Computed values

monoclinic hafnium oxide, point defect F_i, net magnetization 1 μB (q = 0), 0 μB (q = -1), metastable geometry for q = -1; HISS (remark: the host also self-traps holes; such values missed their lab check); vertical emission energy if radiative (hole capture at charge -1) 0.53 eV; vertical photoionization energy (hole release from charge 0) 4.23 eV